DFT results

Within r2SCAN, a P dopant on an As site (PAs) in ThCr2Si2-type BaRh$_{2}$As$_{2}$ (site fraction 1/10) is found to have a substitution energy of -0.4 eV.